Calculated properties

| Crystal | Case | Method | Hirshfeld charge of the aluminum atom [e] | Hirshfeld charge of the oxygen atom [e] | q<sub>Hirshfeld</sub>(CH₃) [e] | Integrated spin density on the Al atom (Hirshfeld partitioning) | Integrated spin density on the O atom (Hirshfeld partitioning) | Hirshfeld-partitioned spin population of the methyl fragment |
|---|---|---|---|---|---|---|---|---|
| gaseous Al(O)Me⁻ | doublet, anion of: methyloxoaluminium | ωB97X-D3(BJ) | 0.07 | -0.73 | -0.33 | 0.72 | 0.12 | 0.16 |